Relaxed structures from a DFT study of these cases:
- an O vacancy with added H near the interface of amorphous Al2O3 on monolayer WSe2
- an O vacancy near the interface of amorphous Al2O3 on monolayer WSe2

They can include metastable forms and reference structures, such as a clean host or a free molecule. Learned potentials proposed many of the starting structures, and made any amorphous part.

A periodic cell (Al64H9O99Se32W16, charge +1), relaxed in r2SCAN+rVV10:
220
Lattice="13.1978 0 0 0 11.4296 0 0 0 19.3007" pbc="T T T"
Se 3.617 6.506 1.543
Se 5.274 9.387 1.543
Se 0.335 0.789 1.622
Se 3.617 0.81 1.569
Se 6.932 0.821 1.57
Se 10.235 0.825 1.599
Se 1.961 3.66 1.582
Se 5.274 3.66 1.57
Se 8.579 3.678 1.595
Se 11.864 3.696 1.649
Se 0.301 6.52 1.585
Se 6.93 6.518 1.558
Se 10.221 6.544 1.615
Se 1.965 9.38 1.564
Se 8.585 9.394 1.566
Se 11.868 9.395 1.581
W 3.622 2.714 3.243
W 6.924 2.72 3.248
W 1.972 5.571 3.233
W 5.27 5.573 3.225
W 0.318 8.425 3.24
W 3.629 8.411 3.205
W 6.92 8.432 3.213
W 5.274 11.288 3.226
W 8.574 11.294 3.245
W 0.334 2.715 3.276
W 10.216 2.724 3.276
W 8.566 5.582 3.258
W 11.869 5.593 3.289
W 10.224 8.448 3.256
W 1.991 11.277 3.253
W 11.878 11.284 3.269
Se 0.346 0.803 4.919
Se 3.638 0.811 4.911
Se 6.915 0.811 4.903
Se 10.218 0.813 4.927
Se 1.987 3.68 4.922
Se 5.27 3.675 4.907
Se 8.557 3.677 4.931
Se 11.875 3.672 4.949
Se 0.341 6.528 4.921
Se 3.624 6.519 4.888
Se 6.904 6.543 4.896
Se 10.206 6.552 4.931
Se 1.995 9.348 4.884
Se 5.262 9.373 4.874
Se 8.555 9.382 4.889
Se 11.88 9.381 4.924
H 1.626 8.158 7.056
H 1.728 11.406 7.151
H 9.511 6.069 7.381
H 7.369 8.383 7.645
O 6.936 9.254 7.74
O 12.223 0.82 7.787
O 9.662 10.451 7.846
O 1.49 10.757 7.826
O 1.419 2.31 7.965
O 9.572 5.354 8.028
O 1.486 7.865 7.973
O 12.194 6.32 8.14
O 4.3 7.47 8.093
Al 10.457 0.666 8.213
O 6.975 6.033 8.153
O 7.16 3.276 8.304
O 12.198 9.178 8.269
O 6.87 0.507 8.36
O 4.387 1.922 8.377
Al 7.974 10.587 8.434
Al 12.989 2.31 8.538
O 4.466 4.727 8.521
Al 5.298 8.904 8.504
O 11.73 3.494 8.613
O 4.327 10.354 8.557
Al 13.003 10.788 8.621
Al 5.455 3.302 8.698
Al 13.023 7.668 8.671
Al 8.019 4.823 8.812
Al 11.204 5.131 8.81
Al 5.459 6.277 8.875
Al 5.192 0.435 8.971
Al 8.226 1.98 8.978
Al 2.816 7.366 9.033
Al 10.649 9.564 9.043
Al 2.689 2.039 9.062
H 10.261 3.226 9.271
Al 2.478 10.34 9.34
O 9.347 3.448 9.62
O 11.391 11.092 9.721
O 2.384 5.881 9.828
O 6.008 8.017 9.812
O 9.904 8.279 9.887
O 2.779 0.512 10.018
O 0.768 10.124 9.998
Al 3.682 4.632 10.193
O 2.993 8.731 10.186
O 8.332 10.413 10.155
O 0.016 1.758 10.264
O 2.565 3.205 10.425
O 0.203 7.476 10.427
O 5.37 3.37 10.518
O 7.773 1.65 10.642
O 7.722 4.936 10.632
O 10.723 5.532 10.571
O 5.021 5.904 10.636
O 5.195 0.597 10.71
Al 1.088 6.014 11.097
Al 12.012 0.745 11.2
O 0.163 4.474 11.241
Al 8.619 8.933 11.168
Al 9.331 4.42 11.278
Al 10.804 7.28 11.28
Al 0.07 9.263 11.397
Al 8.615 0.253 11.492
Al 1.018 2.796 11.518
Al 5.84 7.632 11.492
Al 6.215 1.773 11.587
Al 6.121 4.71 11.582
Al 3.607 0.601 11.655
O 10.292 0.934 11.704
O 11.567 8.856 11.763
O 9.174 7.412 11.955
Al 3.097 8.688 11.991
O 10.568 3.482 12.149
O 6.986 8.885 12.052
Al 11.86 4.703 12.196
O 12.732 10.854 12.259
O 3.708 10.363 12.407
O 1.96 1.022 12.539
O 2.106 6.215 12.461
O 1.411 8.882 12.536
O 9.172 10.075 12.493
O 7.131 0.398 12.613
O 6.543 6.324 12.619
O 11.755 6.455 12.634
O 4.471 7.777 12.615
O 12.628 1.851 12.683
O 6.701 3.271 12.651
O 4.423 1.867 12.782
O 4.608 4.756 13.014
O 1.891 3.466 13.066
O 8.84 5.083 13.103
Al 10.913 9.995 13.112
Al 8.195 6.729 13.166
Al 10.675 1.917 13.256
Al 0.412 0.517 13.501
Al 7.412 9.638 13.643
Al 2.725 5.123 13.699
O 8.831 2.195 13.775
O 12.334 4.293 13.844
Al 5.103 6.454 13.798
Al 2.845 1.958 13.898
Al 5.307 3.211 13.925
Al 8.059 3.763 13.929
O 10.904 0.073 14.085
Al 4.052 10.381 14.141
Al 7.626 0.986 14.188
Al 11.9 7.067 14.28
Al 1.281 8.977 14.285
Al 0.594 3.556 14.396
O 7.995 8.012 14.359
O 11.055 8.678 14.396
O 5.682 9.942 14.632
O 0.596 10.555 14.714
O 3.665 6.204 14.816
O 2.983 9.101 14.836
O 8.039 10.842 14.814
O 3.438 0.46 14.868
O 6.25 1.81 14.946
O 1.06 1.868 14.864
O 3.773 3.191 14.95
O 6.649 4.319 14.863
O 0.308 7.647 14.93
O 11.08 2.328 15
O 1.525 4.918 15.042
Al 11.315 4.067 15.336
O 5.947 6.948 15.446
O 11.186 5.947 15.461
Al 10.752 0.657 15.768
O 9.483 4.177 15.894
Al 7.666 7.631 16.105
Al 10.666 8.95 16.147
O 12.911 3.624 16.24
Al 4.494 6.434 16.334
O 9.043 1.207 16.393
Al 5.87 10.139 16.422
O 9.512 7.708 16.548
Al 0.306 10.588 16.548
Al 3.324 0.522 16.648
O 12.366 0.548 16.564
Al 6.716 4.703 16.574
O 10.04 10.487 16.583
Al 8.343 10.903 16.568
Al 6.186 1.762 16.723
Al 0.419 1.878 16.682
Al 3.724 3.476 16.712
Al 0.999 4.825 16.715
Al 9.754 5.936 16.671
Al 3.135 8.961 16.657
Al 0.294 7.815 16.762
O 7.283 9.208 16.839
O 7.869 5.977 16.895
O 12.263 9.08 16.889
Al 9.059 2.826 17.014
O 4.938 4.798 16.988
O 1.452 9.176 16.994
O 4.172 10.386 16.963
O 6.699 0.146 17.097
O 1.624 0.504 17.089
O 4.436 1.872 17.169
O 7.249 3.11 17.269
O 2.116 3.597 17.331
O 3.849 7.605 17.358
O 0.49 6.279 17.467
O 10.623 5.453 18.123
O 10.33 2.861 18.21
H 11.522 5.795 18.202
O 12.926 2.233 18.408
H 11.928 2.412 18.367
H 10.523 3.82 18.384
H 0.138 2.929 18.941

A periodic cell (Al64H9O99Se32W16, charge +1), relaxed in r2SCAN+rVV10:
220
Lattice="13.1978 0 0 0 11.4296 0 0 0 19.3007" pbc="T T T"
Se 0.356 0.808 1.64
Se 3.64 0.827 1.586
Se 6.958 0.838 1.594
Se 10.257 0.845 1.642
Se 1.982 3.676 1.597
Se 5.299 3.676 1.588
Se 8.604 3.696 1.62
Se 0.323 6.54 1.599
Se 3.639 6.525 1.557
Se 6.954 6.537 1.575
Se 10.243 6.566 1.634
Se 1.987 9.399 1.581
Se 5.297 9.406 1.561
Se 8.607 9.418 1.59
Se 11.89 9.415 1.602
Se 11.883 3.713 1.669
W 1.995 5.589 3.247
W 5.292 5.592 3.24
W 3.65 8.429 3.221
W 6.941 8.45 3.232
W 5.295 11.307 3.245
W 0.355 2.733 3.296
W 3.644 2.732 3.259
W 6.948 2.739 3.271
W 10.239 2.754 3.308
W 8.588 5.603 3.278
W 11.893 5.613 3.307
W 0.342 8.443 3.257
W 10.247 8.468 3.278
W 2.014 11.296 3.271
W 8.587 11.308 3.279
W 11.912 11.297 3.296
Se 0.377 0.824 4.941
Se 3.659 0.83 4.929
Se 6.927 0.832 4.93
Se 2.011 3.699 4.939
Se 5.289 3.695 4.924
Se 0.366 6.545 4.937
Se 3.645 6.536 4.902
Se 6.923 6.561 4.913
Se 2.019 9.368 4.902
Se 5.281 9.39 4.891
Se 8.572 9.39 4.915
Se 11.906 9.392 4.946
Se 10.246 0.831 4.95
Se 8.574 3.704 4.957
Se 11.905 3.7 4.973
Se 10.23 6.571 4.95
H 1.583 8.233 7.069
H 1.646 0.083 7.221
H 9.491 6.111 7.401
Al 10.327 0.777 7.73
H 7.348 8.347 7.706
O 12.136 0.807 7.79
O 6.926 9.229 7.759
O 9.643 10.499 7.821
O 1.44 10.796 7.839
O 1.371 2.271 7.957
O 9.552 5.374 8.022
O 1.449 7.901 7.973
O 6.948 6.048 8.148
O 12.182 6.328 8.108
O 4.273 7.464 8.075
O 12.16 9.2 8.238
O 6.842 0.49 8.338
O 7.129 3.293 8.268
O 4.356 1.917 8.359
Al 7.952 10.578 8.432
Al 12.937 2.29 8.544
O 4.435 4.719 8.509
Al 5.267 8.897 8.5
O 4.3 10.35 8.532
O 11.709 3.505 8.578
Al 5.426 3.295 8.687
Al 12.973 7.694 8.662
Al 12.96 10.789 8.673
Al 7.996 4.832 8.794
Al 11.194 5.145 8.792
Al 8.207 2 8.91
Al 5.427 6.273 8.871
Al 5.162 0.43 8.954
Al 2.784 7.377 9.012
Al 2.656 2.032 9.054
Al 10.641 9.659 9.069
H 10.257 3.226 9.228
Al 2.457 10.338 9.33
O 9.338 3.436 9.582
O 2.334 5.891 9.792
O 5.968 8.003 9.809
O 11.506 11.005 9.845
O 9.942 8.319 9.891
O 2.773 0.51 10.012
O 0.785 10.084 10.003
O 8.368 10.412 10.138
Al 3.625 4.651 10.167
O 2.999 8.724 10.173
O 0.001 1.751 10.26
O 2.542 3.21 10.406
O 0.135 7.463 10.424
O 5.391 3.334 10.498
O 7.788 1.631 10.58
O 7.714 4.928 10.612
O 10.718 5.533 10.553
O 4.985 5.876 10.622
O 5.192 0.584 10.693
Al 1.052 6.014 11.081
Al 12.007 0.717 11.201
Al 9.333 4.416 11.247
O 0.144 4.466 11.238
Al 8.648 8.932 11.163
Al 10.827 7.284 11.274
Al 0.053 9.277 11.411
Al 8.63 0.259 11.471
Al 6.231 1.774 11.532
Al 0.992 2.787 11.519
Al 5.842 7.648 11.494
Al 3.606 0.597 11.648
Al 6.1 4.699 11.558
O 10.29 0.935 11.713
O 11.574 8.839 11.832
O 9.179 7.399 11.931
Al 3.092 8.685 11.976
O 7 8.89 12.034
O 10.557 3.477 12.135
Al 11.848 4.692 12.203
O 12.749 10.853 12.288
O 2.107 6.188 12.425
O 3.707 10.357 12.396
O 1.959 1.012 12.537
O 1.41 8.862 12.531
O 9.171 10.07 12.499
O 7.144 0.418 12.576
O 6.701 3.258 12.623
O 6.541 6.323 12.593
O 11.743 6.437 12.642
O 4.467 7.774 12.606
O 12.634 1.854 12.682
O 4.412 1.863 12.771
O 4.613 4.743 12.999
O 1.882 3.457 13.058
O 8.835 5.074 13.085
Al 8.198 6.72 13.143
Al 10.911 9.984 13.139
Al 10.676 1.916 13.258
Al 0.416 0.513 13.507
Al 7.439 9.627 13.632
Al 2.717 5.112 13.682
O 8.83 2.196 13.782
O 12.325 4.281 13.848
Al 5.102 6.441 13.779
Al 2.842 1.95 13.888
Al 5.298 3.192 13.902
Al 8.035 3.75 13.878
O 10.904 0.07 14.094
Al 4.054 10.372 14.129
Al 7.618 0.984 14.161
Al 11.895 7.066 14.284
O 8.006 7.999 14.345
Al 1.282 8.973 14.279
Al 0.588 3.545 14.391
O 11.046 8.671 14.424
O 5.688 9.938 14.613
O 0.604 10.549 14.724
O 6.651 4.305 14.842
O 3.662 6.192 14.796
O 2.986 9.094 14.829
O 8.041 10.847 14.8
O 3.439 0.451 14.86
O 6.243 1.798 14.928
O 1.061 1.861 14.866
O 3.77 3.184 14.937
O 0.308 7.646 14.929
O 11.082 2.323 15.004
O 1.52 4.912 15.031
Al 11.317 4.063 15.348
O 5.95 6.935 15.422
O 11.199 5.947 15.477
Al 10.756 0.654 15.775
O 9.516 4.178 15.938
Al 7.671 7.62 16.093
O 12.915 3.618 16.246
Al 10.668 8.939 16.17
Al 4.496 6.424 16.313
O 9.056 1.202 16.409
Al 5.874 10.135 16.402
Al 3.328 0.514 16.638
O 12.37 0.542 16.574
Al 6.721 4.694 16.551
O 9.51 7.7 16.563
Al 3.14 8.953 16.648
O 10.04 10.479 16.587
Al 0.313 10.581 16.554
Al 8.346 10.904 16.557
Al 6.188 1.757 16.704
Al 0.424 1.873 16.686
Al 3.726 3.47 16.698
Al 1.004 4.821 16.707
Al 9.762 5.928 16.688
Al 0.3 7.809 16.761
O 7.285 9.201 16.82
O 7.867 5.968 16.884
O 12.269 9.073 16.906
Al 9.066 2.822 17.027
O 4.942 4.789 16.969
O 1.46 9.169 16.998
O 4.178 10.379 16.953
O 6.701 0.141 17.083
O 1.631 0.501 17.093
O 4.439 1.866 17.157
O 7.25 3.103 17.255
O 2.122 3.594 17.326
O 3.858 7.595 17.342
O 0.504 6.274 17.468
O 10.322 2.857 18.246
O 10.623 5.464 18.155
H 11.525 5.801 18.225
O 12.929 2.232 18.418
H 11.929 2.408 18.377
H 10.517 3.816 18.411
H 0.138 2.943 18.931

A periodic cell (Al64H9O99Se32W16, net moment 1 μB), relaxed in r2SCAN+rVV10:
220
Lattice="13.1978 0 0 0 11.4296 0 0 0 19.3007" pbc="T T T"
Se 4.152 1.028 1.524
Se 7.462 1.02 1.549
Se 5.797 3.867 1.544
Se 0.864 6.739 1.513
Se 4.155 6.707 1.521
Se 7.468 6.722 1.527
Se 2.479 9.593 1.537
Se 5.803 9.591 1.513
Se 0.852 1.006 1.591
Se 10.754 1 1.565
Se 2.481 3.869 1.55
Se 9.085 3.882 1.594
Se 12.357 3.922 1.646
Se 10.746 6.747 1.598
Se 9.108 9.595 1.56
Se 12.385 9.603 1.572
W 2.527 0.084 3.211
W 5.789 0.067 3.193
W 9.112 0.074 3.236
W 0.855 2.922 3.243
W 4.14 2.92 3.212
W 7.432 2.919 3.23
W 2.495 5.781 3.204
W 5.819 5.781 3.203
W 9.075 5.784 3.244
W 0.839 8.604 3.212
W 4.155 8.622 3.168
W 7.437 8.621 3.194
W 10.744 8.643 3.246
W 12.391 0.07 3.256
W 10.698 2.866 3.256
W 12.452 5.867 3.254
Se 4.16 6.729 4.85
Se 2.519 9.575 4.831
Se 5.775 9.584 4.834
Se 0.872 1.018 4.894
Se 4.166 1.022 4.885
Se 7.426 1.007 4.886
Se 2.503 3.881 4.892
Se 5.781 3.88 4.886
Se 9.068 3.87 4.906
Se 12.379 3.894 4.89
Se 0.905 6.745 4.915
Se 7.434 6.747 4.894
Se 10.735 6.742 4.919
Se 9.066 9.577 4.878
Se 12.409 9.59 4.905
Se 10.734 1 4.951
H 1.905 10.483 6.918
H 1.259 7.311 7.03
H 9.557 6.028 7.334
O 12.466 0.499 7.692
H 7.336 8.399 7.716
O 6.898 9.27 7.808
O 1.565 10.341 7.813
O 9.419 5.281 7.925
O 9.637 10.667 7.897
O 1.443 2.343 7.956
O 1.177 7.473 7.998
H 9.221 1.518 8.119
O 4.133 7.475 8.128
Al 10.75 0.832 8.185
O 6.821 6.102 8.178
O 7.003 3.368 8.313
O 6.845 0.588 8.397
O 4.325 1.903 8.407
O 11.42 2.74 8.399
O 12.021 5.715 8.412
O 12.024 8.916 8.368
Al 7.928 10.652 8.427
Al 13.056 2.058 8.485
Al 5.22 8.875 8.508
Al 13.047 10.427 8.473
O 4.314 4.735 8.563
O 4.303 10.346 8.616
Al 5.316 3.327 8.719
Al 12.707 7.24 8.721
Al 7.89 4.913 8.83
Al 10.801 4.504 8.866
Al 5.301 6.284 8.916
Al 5.166 0.436 8.993
Al 2.615 7.291 9.027
Al 2.647 2.004 9.097
Al 8.083 2.209 9.09
Al 10.527 9.626 9.077
Al 2.45 10.266 9.388
O 9.232 3.583 9.563
O 11.325 11.155 9.682
O 5.869 7.991 9.837
O 2.261 5.832 9.918
O 9.729 8.307 9.858
O 2.682 0.463 10.025
O 0.684 10.064 9.996
O 2.849 8.65 10.193
O 8.236 10.446 10.16
O 13.178 1.729 10.267
Al 3.565 4.609 10.256
O 2.481 3.156 10.472
O 5.25 3.366 10.542
O 13.184 7.358 10.465
O 5.105 0.599 10.731
O 7.71 1.696 10.7
O 7.554 4.978 10.671
O 10.557 5.43 10.656
O 4.891 5.894 10.682
Al 0.928 5.943 11.145
Al 8.476 8.923 11.149
Al 11.943 0.707 11.178
O 0.01 4.402 11.269
Al 9.154 4.354 11.284
Al 10.659 7.219 11.262
Al 13.125 9.201 11.367
Al 8.507 0.239 11.519
Al 0.91 2.764 11.524
Al 5.696 7.597 11.513
Al 6.103 1.78 11.629
Al 5.998 4.696 11.628
Al 3.503 0.571 11.669
O 10.2 0.872 11.691
O 11.407 8.832 11.724
O 9.029 7.399 11.937
Al 2.946 8.627 11.998
O 6.842 8.87 12.044
O 10.399 3.41 12.175
Al 11.669 4.67 12.18
O 12.621 10.802 12.248
O 3.571 10.314 12.398
O 1.935 6.174 12.518
O 1.259 8.822 12.53
O 9.023 10.045 12.505
O 7.009 0.383 12.615
O 1.849 0.976 12.554
O 11.608 6.428 12.649
O 4.325 7.745 12.643
O 12.512 1.801 12.68
O 6.574 3.256 12.685
O 6.399 6.309 12.665
O 4.301 1.833 12.803
O 4.465 4.731 13.041
O 1.764 3.425 13.081
O 8.71 5.067 13.136
Al 10.775 9.955 13.095
Al 10.545 1.863 13.245
Al 8.066 6.704 13.156
Al 0.295 0.466 13.496
Al 7.28 9.608 13.635
Al 2.584 5.077 13.73
O 8.696 2.156 13.781
O 12.185 4.253 13.835
Al 4.954 6.427 13.826
Al 2.723 1.922 13.908
Al 5.199 3.19 13.952
O 10.766 0.025 14.079
Al 8.034 3.768 14.084
Al 3.901 10.33 14.139
Al 7.488 0.962 14.201
Al 11.745 7.016 14.289
Al 1.126 8.917 14.281
Al 0.445 3.507 14.387
O 7.845 7.981 14.357
O 10.91 8.636 14.387
O 5.531 9.9 14.633
O 0.455 10.501 14.711
O 3.514 6.165 14.843
O 2.827 9.055 14.84
O 7.882 10.805 14.817
O 3.301 0.414 14.874
O 0.922 1.825 14.871
O 6.512 4.282 14.899
O 0.152 7.594 14.943
O 6.109 1.77 14.969
O 10.935 2.278 14.996
O 3.643 3.158 14.964
O 1.376 4.86 15.063
Al 11.171 4.011 15.318
O 11.006 5.881 15.457
O 5.787 6.924 15.478
Al 10.607 0.611 15.761
O 9.246 4.104 15.786
Al 7.504 7.596 16.099
Al 10.515 8.914 16.136
O 12.743 3.574 16.244
O 8.88 1.158 16.373
Al 4.335 6.394 16.363
Al 5.719 10.098 16.421
O 12.222 0.5 16.548
O 9.357 7.672 16.53
Al 0.158 10.541 16.546
Al 6.55 4.661 16.609
Al 9.575 5.905 16.649
O 9.889 10.448 16.577
Al 8.189 10.857 16.57
Al 3.175 0.472 16.652
Al 6.03 1.715 16.741
Al 0.283 1.835 16.695
Al 3.56 3.426 16.725
Al 0.829 4.763 16.729
Al 2.977 8.918 16.667
Al 0.139 7.767 16.776
O 7.135 9.17 16.84
O 7.714 5.936 16.891
O 12.107 9.033 16.885
Al 8.886 2.773 16.988
O 4.772 4.755 17.015
O 1.294 9.128 17.004
O 4.023 10.337 16.966
O 6.546 0.1 17.109
O 1.477 0.447 17.088
O 4.28 1.826 17.177
O 7.094 3.066 17.29
O 1.938 3.51 17.325
O 3.676 7.561 17.377
O 0.313 6.222 17.466
O 10.2 2.815 18.12
O 10.4 5.384 18.103
H 11.293 5.732 18.221
H 11.751 2.301 18.332
H 10.376 3.769 18.338
O 12.748 2.135 18.409
H 13.093 2.831 18.99

A periodic cell (Al64H9O99Se32W16, charge +1), relaxed in r2SCAN+rVV10:
220
Lattice="13.1978 0 0 0 11.4296 0 0 0 19.3007" pbc="T T T"
Se 4.076 6.738 1.536
Se 5.732 9.622 1.544
Se 0.78 1.03 1.628
Se 4.069 1.047 1.567
Se 7.391 1.053 1.586
Se 2.411 3.891 1.574
Se 5.729 3.893 1.575
Se 9.022 3.918 1.622
Se 12.304 3.929 1.646
Se 0.757 6.763 1.585
Se 7.39 6.755 1.567
Se 10.67 6.788 1.62
Se 2.414 9.622 1.552
Se 9.035 9.635 1.594
Se 12.311 9.644 1.598
Se 10.675 1.055 1.655
W 2.442 0.085 3.249
W 5.722 0.096 3.228
W 4.068 2.95 3.242
W 2.436 5.8 3.225
W 5.725 5.809 3.227
W 4.076 8.649 3.194
W 0.775 8.678 3.238
W 7.369 8.664 3.228
W 9.006 0.093 3.286
W 12.336 0.092 3.301
W 0.783 2.954 3.278
W 7.369 2.953 3.264
W 10.661 2.973 3.303
W 9.019 5.823 3.274
W 12.313 5.828 3.284
W 10.676 8.683 3.279
Se 0.809 1.045 4.932
Se 4.083 1.045 4.909
Se 7.341 1.047 4.927
Se 2.438 3.913 4.925
Se 5.708 3.914 4.912
Se 8.993 3.918 4.948
Se 0.8 6.766 4.889
Se 4.079 6.758 4.878
Se 7.35 6.774 4.911
Se 2.456 9.59 4.881
Se 5.697 9.609 4.87
Se 8.993 9.601 4.924
Se 12.342 9.612 4.942
Se 10.657 1.056 4.964
Se 12.335 3.921 4.956
Se 10.665 6.781 4.95
H 1.262 7.516 7.028
H 1.706 11.072 7.079
H 9.529 6.15 7.393
O 12.361 0.516 7.698
Al 10.657 1.059 7.708
H 9.115 1.715 7.785
H 7.343 8.389 7.814
O 6.919 9.272 7.824
O 1.479 10.504 7.824
O 1.405 2.277 7.937
O 9.399 5.347 7.905
O 9.664 10.831 7.94
O 1.183 7.558 7.997
O 6.807 6.119 8.148
O 4.138 7.474 8.091
O 11.402 2.806 8.214
O 6.985 3.391 8.27
O 12.019 5.755 8.317
O 12.014 8.926 8.279
O 6.844 0.597 8.364
O 4.308 1.905 8.378
Al 7.934 10.673 8.444
Al 13.003 2.053 8.481
Al 5.213 8.878 8.507
O 4.298 4.728 8.55
O 4.297 10.354 8.56
Al 12.969 10.479 8.607
Al 5.305 3.322 8.716
Al 12.688 7.282 8.684
Al 10.8 4.565 8.81
Al 7.876 4.929 8.804
Al 5.29 6.282 8.901
Al 5.156 0.439 8.96
Al 8.087 2.232 9.014
Al 2.624 7.315 9.005
Al 2.627 2 9.086
Al 10.56 9.677 9.062
Al 2.444 10.274 9.36
O 9.25 3.59 9.493
O 5.859 7.975 9.824
O 11.555 10.927 9.81
O 2.218 5.854 9.863
O 9.79 8.338 9.85
O 2.694 0.464 10.019
O 0.759 9.956 10.002
O 13.146 1.73 10.242
Al 3.51 4.64 10.227
O 2.924 8.656 10.163
O 8.262 10.428 10.155
O 2.467 3.167 10.443
O 5.297 3.323 10.523
O 13.096 7.319 10.452
O 7.761 1.684 10.629
O 7.566 4.964 10.637
O 10.588 5.422 10.61
O 5.126 0.581 10.699
O 4.872 5.869 10.658
Al 0.901 5.933 11.12
Al 8.528 8.904 11.141
Al 11.972 0.643 11.175
Al 9.187 4.349 11.226
O 0.007 4.378 11.252
Al 10.735 7.209 11.257
Al 13.134 9.21 11.394
Al 8.544 0.233 11.492
Al 0.893 2.744 11.527
Al 5.721 7.599 11.506
Al 6.144 1.771 11.561
Al 5.992 4.686 11.593
Al 3.528 0.562 11.656
O 10.235 0.84 11.669
O 11.445 8.8 11.822
O 9.074 7.368 11.903
Al 2.983 8.637 11.967
O 6.884 8.847 12.031
O 10.408 3.383 12.132
Al 11.68 4.634 12.182
O 12.709 10.794 12.262
O 3.605 10.308 12.385
O 1.879 0.96 12.543
O 1.959 6.108 12.463
O 1.298 8.771 12.516
O 9.039 10.021 12.511
O 7.043 0.402 12.564
O 6.605 3.238 12.647
O 6.424 6.293 12.63
O 4.345 7.73 12.624
O 12.548 1.786 12.666
O 11.62 6.38 12.659
O 4.322 1.826 12.784
O 4.502 4.704 13.017
O 1.774 3.398 13.074
O 8.733 5.035 13.101
Al 8.102 6.678 13.123
Al 10.77 9.901 13.14
Al 10.583 1.844 13.23
Al 0.334 0.445 13.497
Al 7.334 9.562 13.63
Al 2.596 5.051 13.711
O 8.725 2.133 13.78
O 12.19 4.209 13.835
Al 4.979 6.405 13.801
Al 2.742 1.903 13.893
Al 5.201 3.157 13.922
Al 7.961 3.71 13.92
Al 3.936 10.312 14.127
O 10.795 11.426 14.068
Al 7.503 0.936 14.165
Al 11.775 6.989 14.296
O 7.898 7.942 14.345
Al 1.164 8.892 14.265
Al 0.46 3.481 14.383
O 10.923 8.596 14.426
O 5.568 9.878 14.613
O 0.497 10.473 14.717
O 3.54 6.135 14.821
O 2.865 9.034 14.829
O 7.913 10.793 14.795
O 3.329 0.396 14.859
O 6.129 1.744 14.937
O 0.941 1.797 14.866
O 3.66 3.139 14.949
O 6.544 4.247 14.866
O 0.189 7.575 14.937
O 10.972 2.245 14.99
O 1.388 4.843 15.047
Al 11.193 3.987 15.334
O 5.826 6.893 15.443
O 11.079 5.869 15.495
Al 10.634 0.578 15.751
O 9.373 4.102 15.904
Al 7.549 7.558 16.091
Al 10.547 8.867 16.17
O 12.784 3.542 16.253
Al 4.378 6.367 16.336
O 8.936 1.132 16.4
Al 5.752 10.073 16.401
Al 0.193 10.503 16.543
Al 3.204 0.453 16.635
O 12.243 0.454 16.553
Al 6.601 4.627 16.573
O 9.387 7.631 16.564
Al 3.017 8.893 16.649
O 9.915 10.41 16.568
Al 8.222 10.837 16.551
Al 6.064 1.693 16.711
Al 0.281 1.79 16.673
Al 3.603 3.414 16.712
Al 0.871 4.748 16.72
Al 9.631 5.86 16.686
Al 0.178 7.737 16.768
O 7.168 9.143 16.817
O 7.744 5.905 16.894
O 12.146 9 16.908
Al 8.941 2.75 17.014
O 4.824 4.731 16.99
O 1.337 9.098 17.009
O 4.056 10.318 16.954
O 6.579 0.078 17.089
O 1.505 0.432 17.088
O 4.315 1.806 17.162
O 7.132 3.034 17.271
O 2.004 3.544 17.349
O 3.731 7.539 17.358
O 0.36 6.2 17.48
O 10.208 2.795 18.22
O 10.462 5.399 18.174
H 11.374 5.715 18.22
H 11.762 2.3 18.345
O 12.763 2.115 18.411
H 10.395 3.756 18.392
H 13.141 2.854 18.909
